First-principles data

MgY<sub>2</sub>GaO [P4/mmm] by LDA -> near-Fermi-level density of states (DOS, window half-width ≈ 0.2 eV) 0.602 states/eV per atom
Fe<sub>3</sub>CoN<sub>4</sub> [P-43m] by WC -> near-Fermi-level density of states (DOS, window half-width ≈ 0.2 eV) 0.539 states/eV per atom
Co<sub>5</sub>Ge [Cmmm] by LDA -> near-Fermi-level density of states (DOS, window half-width ≈ 0.2 eV) 1.357 states/eV per atom, spin polarization near E<sub>F</sub> -18.37 %, largest on-site spin moment 1.172 Bohr magnetons
AgIn<sub>2</sub>Br<sub>7</sub> [R-3m] by PBEsol -> near-Fermi-level density of states (DOS, window half-width ≈ 0.2 eV) 0.421 states/eV per atom